Calculated properties

Crystal; Functional; Remark; Allen-Feldman thermal conductivity at 300 K [W/(m K)]; Thermal diffusivity at 300 K [mm²/s]
amorphous La64Sr36 oxide; r2SCAN+rVV10; "a learned potential made the glass; this method failed its lab check; its conductivities tend to be low"; 0.683; 0.350
amorphous Ge15In13Se72; r2SCAN+rVV10; "a learned potential made the glass; this method failed its lab check; its conductivities tend to be low"; 0.144; 0.109
amorphous Ta₀.₅Ti₀.₃₅Pb₀.₁₅Ox; r2SCAN+rVV10; "a learned potential made the glass; this method failed its lab check; its conductivities tend to be low"; 0.684; 0.302
amorphous Hf70Zr19Nb11 oxide; r2SCAN+rVV10; "a learned potential made the glass; this method failed its lab check; its conductivities tend to be low"; 0.892; 0.352
amorphous Si₀.₅₄B₀.₂₃Ca₀.₁₈Al₀.₀₅Ox; r2SCAN+rVV10; "a learned potential made the glass; this method failed its lab check; its conductivities tend to be low"; 0.764; 0.421
amorphous Ge–As–Se (25 at.% Ge, 45 at.% As and 30 at.% Se); r2SCAN+rVV10; "a learned potential made the glass; this method failed its lab check; its conductivities tend to be low"; 0.184; 0.125
amorphous aluminum lanthanum oxide (La/(Al+La) = 0.28); r2SCAN+rVV10; "a learned potential made the glass; this method failed its lab check; its conductivities tend to be low"; 0.967; 0.426
amorphous Si–C–N–O (22 at.% Si, 54 at.% C, 14 at.% N and 10 at.% O, 2.592 g/cc); r2SCAN+rVV10; "a learned potential made the glass; this method failed its lab check; its conductivities tend to be low"; 1.27; 0.662